First-principles data

Mn3SnC (Pm-3m) by r2SCAN meta-GGA → E_form -0.09 eV per atom
Pu₁₁Ru₄Sn₉ intermetallic (Cmmm) by r2SCAN meta-GGA → maximum local magnetic moment 5.39 Bohr magnetons, magnetic polarization J 1.13 T, magnitude of the spin polarization at the Fermi level 61 %, min(E_non-FM) − E_FM 20 meV per magnetic atom